Simulation summary

Al diffusion along the Σ13 (510)[001] symmetric tilt grain boundary in fcc Cu by RPBE (remark: the same calculation in r2SCAN missed its lab check) -> segregation energy from its most stable site in bulk Cu (negative if bound) -0.09 eV
Pd diffusion along the Si-terminated 3C-SiC(111)/Cu(111) coincidence interface, matched at 13:9 surface cells, rotated by 13.9°, SiC strained by -1.4% and -1.4% by PBEsol (remark: the same calculation in r2SCAN missed its lab check; an idealized interface) -> segregation energy from its most stable site in bulk Cu (negative if bound) -0.26 eV